Calculated properties

F–Ge pair (neutral atoms, isolated), lowest potential curve found, separated-atom asymptote set to zero / scalar-relativistic Hartree-Fock (remark: not checked against measurements) / interaction energy at a separation of 0.15 Å 9672.9 eV / interaction energy at a separation of 0.2 Å 5529.7 eV / interaction energy at a separation of 0.25 Å 3526.6 eV / interaction energy at a separation of 0.3 Å 2352.5 eV / interaction energy at a separation of 0.35 Å 1586.8 eV / interaction energy at a separation of 0.4 Å 1101.3 eV
thermal ALD of Mo on Mo(110) from MoH2Cp2, then HCOOH, doses: 10 Pa for 2 s then 100 Pa for 10 s, with 5 s purges / a mean-field microkinetic model on rev-vdW-DF2 (worse than guessing on published processes) (remark: this model missed its lab check; the model has no sink for the precursor's carbon, so any that stays limits growth; saturation is unsure, as dense layers rebuild the surface; no growth of Mo, with solid C favoured; that may be false, as this functional puts deposition too far uphill; not yet steady) / net growth per cycle (GPC) of Mo at 100 °C 0.00 atoms/nm²
amorphous oxide with a metal composition of In:Ga:Zn = 2:3:1, O atom (bonded to 2 In, 1 Ga and 1 Zn at 1.96 to 2.48 Å), defect-free, melt-quenched sample 2 / r2SCAN (remark: such values missed their lab check; a learned potential made the glass) / ¹⁷O quadrupolar coupling constant C_Q 3.66 MHz / electric-field-gradient (EFG) asymmetry η 0.86
N dangling bond (backed by three Ga) with added H near the interface of Al2O3 on GaN(0001), 1.3 Å inside GaN from interface 2, Al2O3/GaN on the (000-1) N face / HSE06 (remark: one site in one model; a lower structure may be missing; not checked against measurements) / binding energy (positive if bound) relative to interstitial H 5.1 Å into the GaN (Fermi level at the VBM of GaN) 1.79 eV / binding energy (positive if bound) relative to interstitial H 5.1 Å into the GaN (Fermi level at mid-gap of GaN) 3.27 eV / binding energy (positive if bound) relative to interstitial H 5.1 Å into the GaN (Fermi level at the CBM of GaN) 2.59 eV
Ge-Ge bond cleavage by H3PO4 in the germanium cluster model Ge(GeH3)(OH)2-GeH3 in water, explicit solvation by 3 further H2O, 1 mol dm⁻³ etchant, by an associative mechanism / r2SCAN-D4/SMD//B3LYP-D4 (remark: this method missed its lab check; the change with temperature is unreliable; ωB97M-V's barriers for Ge and SiGe are far above those from measured etch rates) / log10 of the pseudo-first-order Eyring rate constant per bond in s⁻¹ at 80 °C and 1 mol/L etchant -8.2 / log10 of the pseudo-first-order Eyring rate constant per bond in s⁻¹ at 160 °C and 1 mol/L etchant -6.6
gaseous GaMe2(SiCl3), name: dimethyl(trichlorosilyl)gallium / binary-encounter-Bethe (BEB) theory on Hartree-Fock orbitals with an ωB97M-V threshold (remark: not checked against measurements) / total electron-impact ionization cross section at 70 eV 20.4 Å² / total electron-impact ionization cross section at 100 eV 19.7 Å² / total electron-impact ionization cross section at 200 eV 15.5 Å² / total electron-impact ionization cross section at 500 eV 9.08 Å² / total electron-impact ionization cross section at 1000 eV 5.55 Å²
(101)-oriented α-cristobalite SiO2 with a single-silanol surface concentration of 4.9 × 10¹⁴ cm⁻², C atom (in a molecule with no bond to the surface; bonded to N and 3 C; one of 2 alike) of intact adsorbed SiH2(NHtBu)2, coverage = 0.61/nm2 / HSE06 ΔSCF on r2SCAN+rVV10 geometries (remark: its lab check passed, but had no case like this) / C 1s core ionization energy (relative to the vacuum level of the surface with no adsorbate, calibrated using one experimental peak) 291.85 eV
H/Si(100)-(2×1) (1 H per dimer atom, then H → F at 3.4 nm⁻²), recoil ejection of SiF from the surface, single trajectory, recoil energy 8.689 eV, whole SiF group kicked along the outward surface normal, 3 Si–Si bonds to the surface, group's Si atom 1.51 Å below the topmost atom, 1.18 nm² cell, 0 K / r2SCAN molecular dynamics / change in SiF height from 0 to 8.8 fs 0.51 Å / change in SiF height from 0 to 19.3 fs 1.06 Å / change in SiF height from 0 to 29.8 fs 1.50 Å / change in SiF height from 0 to 44.8 fs 2.02 Å / change in SiF height from 0 to 61.3 fs 2.53 Å / change in SiF height from 0 to 79.3 fs 3.01 Å